DFT results

- Cd3F2BrCl3 (space group Fmm2): HSE06@PBE calculated electronic band gap 3.7 eV
- ordered NaSbTe1.5Se0.5 (space group Pm): MACE-MPA-0+D3(BJ) (machine-learned potential) formation enthalpy -0.5 eV/atom